Computed values

Crystal; Case; Theory; Remark; Result
monoclinic (P21/c) Hf0.5Zr0.5O2 with Ge on 25% of the cation sites; stress-free, one quasi-random Hf12Zr12Ge8O64 cell; r2SCAN+rVV10; the monoclinic phase is strongly distorted; "effective coordination number of O 2.8; mean bond length of O 2.034 Å"
a-InGaZnO4 (cooling rate 3 K/ps); "O atom (of a hydroxyl; neighbours Zn at 1.94 Å (which has 4 O), In at 2.11 Å (5 O); H at 0.990 Å; 0.99 Å from the defect) at interstitial H (charge +1; as a hydroxyl; nearest metals Zn at 2.5 Å, In at 2.6 Å, Ga at 2.9 Å, Zn at 2.9 Å and Zn at 3.1 Å), broadened by 1 eV, energy scale aligned to the experimental peak of ZnO"; r2SCAN with a full core hole; "such values missed their lab check; a learned potential made the glass; includes a lasting rearrangement of the glass"; "onset of the O K-edge absorption (where the cross-section reaches 0.25 Mb) 532.85 eV; centroid of the O K-edge absorption (over 528 to 548 eV) 539.61 eV; peak energy of the O K-edge absorption (1st of 2 peaks) 538.8 eV; peak energy of the O K-edge absorption (2nd of 2 peaks) 541.0 eV"
B at the Σ = 9 (221)[1-10] symmetric tilt grain boundary in bcc Mo; 1.12 at/nm² of solute; DFT-r2SCAN; this method missed its lab check; segregation energy from its most stable site in bulk Mo (negative if bound) (most stable site) -2.95 eV
rutile O2Ti; beryllium replacing titanium (Be_Ti); DFT-r2SCAN; -; "Bader charge of the Be atom (defect charge +2) 1.77 e; Bader charge of the Be atom (defect charge -2) 1.77 e"
gas-phase dissociative electron attachment e⁻ + MeCH=NH → CH2CHNH⁻ + H; parent molecule: ethanimine; PBE0-D3(BJ)//ωB97X-D3(BJ); not checked against measurements; thermochemical threshold energy at 0 K 2.65 eV
rock salt-type AlN:Dy (16.7% of cations); cell and ions relaxed to zero stress, single Al40Dy8N48 SQS cell; DFT-r2SCAN; not checked against measurements; lattice constant a 4.246 Å
Al(CH3)F* on Al/Ni-terminated NiAl(110); -; r2SCAN+rVV10//rev-vdW-DF2; the same calculation in rev-vdW-DF2 missed its lab check; formation energy (against Al(s), CH4(g), HF(g) and H2(g)) -2.26 eV
amorphous Ta2O5 film surface with an areal OH density of 4.7/nm²; "reaction EtOH → OEt* + H* (by O-H scission; EtOH = ethanol), cell footprint 1.27 nm²"; r2SCAN+rVV10; "this method missed its lab check on barriers; a lower path may exist; one patch of a glass that a learned potential made; the slab has a lower form"; "activation barrier (from the adsorbed state) 0.74 eV; transition-state energy (relative to the separated reactants) -0.46 eV"
4H-SiC(0001) surface with one OH bonded to each topmost Si atom; "surface O atom (bonded to H and Si, and to B of the adsorbate; donating an H bond to O; level with the adsorbate-free surface's top heavy atom) beside intact adsorbed BF3, coverage = 1.02/nm2"; r2SCAN+rVV10; an idealized termination; "bond length O-H 1.02 Å; bond length O-Si 1.72 Å; bond length O-B (to the adsorbate) 1.63 Å; hydrogen-bond length from H to its acceptor (donated to O) 1.61 Å"
single Sb atom on freestanding pristine monolayer HfS2 in the 1T phase; at its final position after adsorption; r2SCAN+rVV10; this method missed its lab check; distance from the sheet's mid-plane 3.17 Å
HfO2(-111) (monoclinic, hydroxylated, terminal OH 2.3/nm², bridging OH 2.3/nm²); "band of the bend of OH bonded to two Hf (the higher in wavenumber of 2 such; 2 modes per cell) at the reacting site before the step OH* + EtSH → SEt* + H2O, cell covering 1.3 square nanometres"; r2SCAN+rVV10; not checked against measurements; infrared intensity (per cell, field normal to the surface) 2.0 km/mol
a-In–Ga–Zn–O with cation ratio In:Ga:Zn = 5:1:6; "O atom (bonded to 2 In and 2 Zn; to 1 In and 2 Zn without the defect; 2.97 Å from the defect) at an O vacancy holding two H (charge +2; as one H on metal and a hydroxyl; the missing O was bonded to 2 In and 1 Ga; nearest metals Ga at 1.7 Å, In at 2.1 Å, Zn at 3.2 Å, In at 3.3 Å and Zn at 3.4 Å)"; HSE06 on r2SCAN geometries; "such values missed their lab check; a learned potential made the glass"; quadrupole coupling C_Q of ¹⁷O -3.96 MHz
H–Si(100)(2×1) with one Si–H bond per dimer atom; "surface Si atom (bonded to H and 2 Si, and to Ge of the adsorbate; level with the adsorbate-free surface's top heavy atom) beside reacted GeCl4 (split into Cl3Ge (on Si) and Cl (on Si)), coverage = 0.85/nm2"; PBEsol ΔSCF on r2SCAN+rVV10 geometries; "its lab check passed, but had no case like this; other products may be lower"; "core-level Si 2p3/2 binding energy (from the vacuum level of the adsorbate-free surface, calibrated to one measured line) 104.45 eV; core-level Si 2p3/2 binding-energy shift (relative to the substrate's own line) 0.46 eV"
Ti in place of one Si atom 3.3 Å below the Ni/Si-terminated NiSi(010) surface; axes b < a < c; rev-vdW-DF2; this method missed its lab check on pure metals; "substitution energy (Ti taken from solid Ti, Si returned to solid Si) 0.47 eV; segregation energy (from the like site 5.0 Å deep, negative if this site is favored) -0.28 eV"
CH3N(CH3)CH2C(CH3)O(a) → CH3N(CH3)CH2C(CH2)O(a) + H(a) on the Cu(111) facet; -; r2SCAN+rVV10//rev-vdW-DF2; not checked against measurements; reaction energy (each species adsorbed separately) -0.13 eV
bare α-Al2O3(0001); "surface Al atom (bonded to 3 O, and to C of the adsorbate; 0.7 Å above the adsorbate-free surface's top heavy atom) beside reacted SiHMe3 (split into C2H7Si (on Al and O) and CH3 (on Al)), coverage 0.73 per nm²"; HSE06 ΔSCF on r2SCAN+rVV10 geometries; "its lab check passed, but had no case like this; other products may be lower"; core-level Al 2p3/2 binding-energy shift (relative to the substrate's own line) -0.65 eV